Computed values

Calculations on the (CH3)2NNH2 adsorbate on Ir(111) with an existing adlayer of 1.9 C5H4Me per nm² (in-plane cell area 1.61 nm²) with rev-vdW-DF2 yield a Bader charge on the adsorbate (net) of 0.22 e, a ΔΦ_ads of -0.42 eV and a largest harmonic frequency of the adsorbed species of 3311 cm⁻¹.
Calculations on Ni(dmap) adsorbed on Ni/Si-terminated NiSi(111) precovered with 10.4 O per nm² (1.16 nm² cell, dmap: 1-dimethylamino-2-propoxide) with rev-vdW-DF2 (remark: the surface itself rearranges; the layer rearranges into a lower form than its reference; the layer has a lower arrangement that the search missed; the search may have missed a lower arrangement of the layer; may include a further rebuilding of the surface) yield a length of the Ni–N bond in the adsorbed state of 2.06 Å and a length of the longest C-N bond within the adsorbed species of 1.50 Å.
Calculations on gaseous Ti(C5Me5)(OMe)3 (name: trimethoxo(pentamethylcyclopentadienyl)titanium) with binary-encounter-Bethe (BEB) theory on G0W0 levels//ωB97X-D3(BJ) (remark: not checked against measurements) yield a total electron-impact ionization cross section Q_ion(50 eV) of 43.4 Å², a total electron-impact ionization cross section Q_ion(70 eV) of 46.1 Å², a total electron-impact ionization cross section Q_ion(100 eV) of 45.1 Å², a total electron-impact ionization cross section Q_ion(200 eV) of 36.1 Å², a total electron-impact ionization cross section Q_ion(500 eV) of 21.3 Å² and a total electron-impact ionization cross section Q_ion(1000 eV) of 12.9 Å².
With RPBE//rev-vdW-DF2, we obtain for Cp adsorbed on Al-terminated NiAl(100) (remark: the same calculation in rev-vdW-DF2 missed its lab check) a formation energy w.r.t. CH4(g) + H2(g) of 5.27 eV.